{"formula": "Zr2TiCo6Ge3", "sg": "Immm, no. 71", "xc": "PBEsol", "K_0 [GPa]": 194}